Simulation summary

When V_O + F near the HfO2/Si(001) interface (0.3 Å into the amorphous HfO2 from interface 1, the upper (001) face of Si against HfO2) is calculated with r2SCAN (remark: one site in one model; the defect moves or rebonds away from this site; a nearby site is lower; not checked against measurements), the binding energy (positive if bound) relative to a free F atom (charge 0 before and after) is 4.65 eV, the binding energy (positive if bound) relative to a free F atom (Fermi level at the VBM of Si) is 5.90 eV, the binding energy (positive if bound) relative to a free F atom (Fermi level at mid-gap of Si) is 5.52 eV and the binding energy (positive if bound) relative to a free F atom (Fermi level at the CBM of Si) is 5.14 eV.
We ran optB88-vdW//rev-vdW-DF2 on an adlayer of CN on Al-terminated Al3Ta(110) (1.4 nm² cell) (remark: not checked against measurements; the surface itself rearranges; may be far too high, as forms that rebuild the surface were set aside) and found that its mean formation energy per adsorbate (7.2 per nm², against CH4(g), NH3(g) and H2(g)) is 1.95 eV.
When the gas-phase reaction In(OMe)3 + H2S → In(OMe)2(SH) + MeOH is calculated with ωB97M(2)//PBE0-D3(BJ) (remark: not checked against measurements), the reaction enthalpy at 298 K is -67.7 kJ/mol.
When *CHCHCCH decomposition to *CHCHC + *CH over the Ni/Si-terminated (010) facet of NiSi (lattice constants b < a < c) is calculated with RPBE//rev-vdW-DF2 (remark: a much lower path may exist), the activation barrier from the adsorbed reactant is 1.90 eV.
We ran RPBE//rev-vdW-DF2 on Al(C2H5)3 adsorbed on Al-terminated θ-CuAl2(001) precovered with 2.2 acac per nm² (1.83 nm² cell, acac: acetylacetonate) (remark: the same calculation in rev-vdW-DF2 missed its lab check on clean surfaces; the surface itself rearranges; the layer rearranges into a higher form than its reference, and a lower one may exist; the layer has a lower arrangement that the search missed) and found that its adsorption energy (negative if bound) is 1.15 eV.
When the ligand transfer O* + SOCl2 → O-SOCl* + Cl*, which hands Cl to a top Si atom (originally bonded to 4 O) on amorphous SiO2 with 1.4 free OH per nm² (1.45 nm² cell) is calculated with transition-state theory on RPBE//r2SCAN+rVV10 (remark: not checked against measurements; one patch of a glass that a learned potential made; the barrier may be largely the molecule's release from another site; the site is in a strained three-membered ring; the surface is metastable, as it has a lower form), the log10 of the rate of crossing the barrier in s⁻¹ (from the gas at 1 Torr, per free site, 150 °C) is -22.6, the log10 of the rate of crossing the barrier in s⁻¹ (from the gas at 1 Torr, per free site, 250 °C) is -18.2 and the log10 of the rate of crossing the barrier in s⁻¹ (from the gas at 1 Torr, per free site, 350 °C) is -15.2.
We ran r2SCAN on Cl on Si's site in diamond cubic Si (space group Fd-3m) (in its lowest form at each charge) and found that its lowest principal value of the elastic dipole (positive if it expands the crystal) (charge +2, Fermi level at the valence band top) is 4.6 eV, its middle principal value of the elastic dipole (positive if it expands the crystal) (charge +2, Fermi level at the valence band top) is 7.6 eV and its highest principal value of the elastic dipole (positive if it expands the crystal) (charge +2, Fermi level at the valence band top) is 8.3 eV.
When monoclinic (P21/c) HfO2 with Al on 6.25% of cation sites and F on 3.12% of anion sites (fully relaxed, single Hf30Al2O62F2 SQS) is calculated with r2SCAN+rVV10 (remark: not checked against measurements), the energy relative to the polar Pca21 phase is -45.0 meV per formula unit.
When w-AlN with 18.8% Zr and 6.25% compensating vacancies on the cation sublattice (fully relaxed, single Al36Zr9N48 SQS) is calculated with HSE06 (remark: this method missed its lab check), the computed band gap (counting any defect levels) is 3.58 eV.
We ran r2SCAN+rVV10 on a P4mm KNbO3(001) ferroelectric capacitor with SrO-terminated SrIrO3(001) top and bottom electrodes in short circuit (17 cation planes thick, ending in NbO2, cubic perovskite SrIrO3 strained to fit the film, abrupt single-domain model, at the interface that the polarization points away from) (remark: not checked against measurements) and found that its distance from the film's outermost cations to the electrode's first plane is 2.07 Å, its buckling of the electrode's first plane is 0.14 Å, its Bader charge of the nearer half of the electrode is 0.03 e/nm², its mean Bader charge of the film's outermost O is -1.29 e and its greatest height of the film's O beyond its outermost cations is 0.12 Å.
We ran r2SCAN ΔSCF on r2SCAN+rVV10 geometries on a Zn atom (bonded to 2 C, and to N of the surface) of intact adsorbed ZnMe2 on β-Si3N4(0001) surface with 6.0 NH2 and 6.0 NH groups per nm² (at a coverage of 0.67/nm²) (remark: its lab check passed, but had no case like this; its calibration, in a metal, may not carry over) and found that its core-level Zn 2p3/2 binding energy (from the vacuum level of the adsorbate-free surface, calibrated to one measured line) is 1025.48 eV.
We ran r2SCAN on an O atom (bonded to 3 Ga; 3.94 Å from the defect) at interstitial H (charge +1; as a hydroxyl; nearest metals Ga at 2.4 Å, Ga at 2.6 Å, Zn at 2.7 Å, Zn at 2.9 Å and In at 3.2 Å) in low-density a-InGaZnO4 model with ρ = 4.75 g·cm⁻³ (remark: such values missed their lab check; a learned potential made the glass) and found that its quadrupole coupling C_Q of ¹⁷O is 5.48 MHz and its field-gradient asymmetry η is 0.54.
When AlMe2Cl adsorbed on GaN(0001), with three F for every four top Ga atoms (non-dissociative adsorption, θ = 0.95 nm⁻²) is calculated with ωB97M-V//r2SCAN+rVV10 (remark: not checked against measurements; the slab has an unscreened polarization field; counts from the monomer, though the vapour can be largely dimers; at best metastable, as a reacted form is lower in r2SCAN+rVV10; a bond of the surface opens), the adsorption energy (negative if bound) is -3.18 eV.
We ran r2SCAN on wurtzite-type GaN with indium substituted on 16.7% of the cation sites (no applied stress, one SQS realization with cell contents Ga40In8N48, uniformly poled (one domain)) (remark: not checked against measurements) and found that its elastic constant C11 is 329 GPa, its elastic constant C12 is 128 GPa, its elastic constant C13 is 96 GPa, its elastic constant C33 is 358 GPa and its elastic constant C44 is 87 GPa.
We ran RPBE//rev-vdW-DF2 on an adlayer of atomic N on Co(0001) (0.85 nm² cell) (remark: not checked against measurements) and found that its mean formation energy per adsorbate (1.2 per nm², against N2(g)) is 0.03 eV, its mean formation energy per adsorbate (4.7 per nm², against N2(g)) is 0.04 eV, its mean formation energy per adsorbate (7.1 per nm², against N2(g)) is 0.16 eV, its mean formation energy per adsorbate (9.4 per nm², against N2(g)) is 0.28 eV, its mean formation energy per adsorbate (10.6 per nm², against N2(g)) is 0.42 eV and its mean formation energy per adsorbate (11.8 per nm², against N2(g)) is 0.51 eV.
When the gas-phase reaction VO(NEtMe)3 → VO(NEtMe)2 + NEtMe is calculated with ωB97M(2)//PBE0-D3(BJ) (remark: not checked against measurements), the bond dissociation enthalpy at 298 K is 312.6 kJ/mol.
When the second intermediate in the aqueous cleavage of the Ge-Ge bond of Ge(SiH3)2(OH)-GeH3 (a cluster model of SiGe) by HF2⁻ (3 further explicit waters, etchant at 1 mol/L, direct path with no adduct; at this point: with the bond broken and a new group on the center) is calculated with ωB97M-V/SMD//B3LYP-D4, the intrinsic atomic orbital charge on the central Ge is 0.92 e and the intrinsic atomic orbital charge on the leaving Ge is -0.33 e.
We ran r2SCAN+rVV10 on the reaction O-H* + Hf(NEtMe)4 → O-Hf(NEtMe)3* + HNEtMe (Hf(NEtMe)4 = tetrakis(ethylmethylamido)hafnium) at a full inhibitor layer of butylphosphonic acid (bound by BuPO3H2 + OH* → PC4H10O3* + H2O; 3.3 per nm²), less one molecule per cell, on a-HfO2 slab with 6.7 surface OH per nm² (supercell area of 1.19 nm²) (remark: one patch of a glass that a learned potential made) and found that its Bader charge of the reacting O atom at the transition state is -1.34 e, its Bader charge of the reacting H atom at the transition state is 0.45 e, its Bader charge of the reacting Hf atom at the transition state is 2.41 e and its Bader charge of the reacting N atom at the transition state is -1.20 e.
We ran PBEsol on Ir–vacancy pair on the Si sublattice in IrSi (space group Pnma, orthorhombic) (remark: the same calculation in r2SCAN missed its lab check on diffusion in compounds; the perfect crystal would probably distort at 0 K; a lower path may exist; the crystal distorts easily, so it may depend on the cell) and found that its migration barrier (along a) is 1.67 eV, its migration barrier counted from the lowest metastable state on its path (along a) is 1.53 eV, its migration barrier (along c) is 1.67 eV and its migration barrier counted from the lowest metastable state on its path (along c) is 1.53 eV.
When P21/c Hf0.5Zr0.5O2 with 12.5% of the cations replaced by Tb, charge-balanced by O vacancies at 3.12% site concentration (fully relaxed, single Hf14Zr14Tb4O62 SQS) is calculated with LDA (remark: not checked against measurements), the mean optical permittivity is 5.00.
When the first transition state in the aqueous cleavage of the Ge-O bond of Ge(OH)3-OSi(OH)3 (a cluster model of SiGe's oxide) by HF2⁻ (3 further explicit waters, etchant at 1 mol/L, associative path; at this point: Ge-F forms) is calculated with B3LYP-D4/C-PCM, the Ge-O distance (bond to the leaving group) is 1.761 Å, the magnitude of the imaginary frequency is 116 cm-1, the Ge-F distance (forming bond) is 2.409 Å and the angle between the forming bond and the bond to the leaving group is 84 degrees.
When the gas-phase dissociative electron attachment e⁻ + Mg(NEtMe)(OH) → Mg(NEtMe)⁻ + OH is calculated with PBE0-D3(BJ)//ωB97X-D3(BJ) (remark: not checked against measurements), the thermochemical threshold energy at 0 K is 3.37 eV.
When Ca-doped antipolar orthorhombic Pbca Hf0.5Zr0.5O2 with 6.25% Ca on the cation sites and 3.12% charge-compensating O vacancies on the O sites (fully relaxed, single Hf15Zr15Ca2O62 SQS) is calculated with HSE06 on r2SCAN+rVV10 geometries (remark: not checked against measurements), the computed band gap (counting any defect levels) is 5.30 eV.
When gaseous FeCp(CO)2⁺ (triplet, cation of: dicarbonyl(cyclopentadienyl)iron) is calculated with PBE0-D3(BJ)//ωB97X-D3(BJ) (remark: the singlet is spin-contaminated, so the true gap may differ much), the electronic energy of the singlet relative to the triplet is 0.34 eV.